{"compound": "[La(SO4)(H2O)8]⁺ in aqueous solution", "system": "capped square antiprismatic, singlet, ligand bound by 1 sulfuryl O; ligand, in any protonation state: sulfate", "method": "B3LYP-D4/C-PCM with no outer waters", "La–O(sulphuryl) bond length [Å]": 2.635, "shortest lanthanum–water bond length [Å]": 2.623, "greatest lanthanum–oxygen bond length to an aqua ligand [Å]": 2.676}